## Mg₂Pd₄SnBi [#166]
DFT (r2SCAN) results
unscreened plasma energy of free electrons: 6.05 eV
lowest plasmon: 13.84 eV
plasmonic quality −ε1/ε2 at 633 nm: 0.06
sunlight absorbed by an opaque piece: 39 %
daylight through a 10 nm film: 36 %
width of hyperbolic range: 0.00 eV

## Ba2UO2N2 [I4/mmm]
hybrid DFT (HSE06) results
theoretical band gap: 1.92 eV

## dipotassium pentaselenide (K₂Se₅) [#12]
r2SCAN+rVV10 results
electron density of states mass: 1.1 m_e
effective density of conduction states at 300 K: 2.9e+19 per cm³
distance to the next conduction band: 0.64 eV
hole mass: 0.45 m_e
hole density of states mass: 0.54 m_e
effective density of valence states at 300 K: 1e+19 per cm³

## CaInGa₄ [#191]
DFT (r2SCAN) results
plasma frequency: 6.74 eV
rms Fermi velocity: 9.93 ×10⁵ m/s
resistivity times mean free path: 11.6 ×10⁻¹⁶ Ω m²
lowest plasma frequency: 4.97 eV
highest plasma frequency: 7.46 eV
resistivity times mean free path along best axis: 9.70 ×10⁻¹⁶ Ω m²